Computed values

At the CCSD(T)//ωB97X-D3(BJ) level, the gas-phase dissociative ionization e⁻ + Mg(NH2)(NEt2) → Mg(NH2) + NEt2⁺ (rearranged) + 2 e⁻ (remark: not checked against measurements) shows a thermochemical threshold energy at 0 K of 8.26 eV.
At the PBE0-D3(BJ)//ωB97X-D3(BJ) level, the gas-phase dissociative ionization e⁻ + Mg(OH)(dmap) → Mg(dmap) + OH⁺ + 2 e⁻ (dmap: 1-dimethylamino-2-propoxo) (remark: not checked against measurements) shows a thermochemical threshold energy at 0 K of 17.63 eV.
According to CCSD(T)//ωB97X-D3(BJ), the gas-phase dissociative ionization e⁻ + ZnMe(OAc) → Zn(OAc)⁺ + CH3 + 2 e⁻ (remark: not checked against measurements) has a thermochemical threshold energy at 0 K of 11.14 eV.
According to B2GP-PLYP-D3(BJ)//ωB97X-D3(BJ), the gas-phase ion-pair formation e⁻ + SeH(OSiMe3) → SeH⁻ + OSiMe3⁺ (rearranged) + e⁻ (remark: not checked against measurements) has a thermochemical threshold energy at 0 K of 6.55 eV.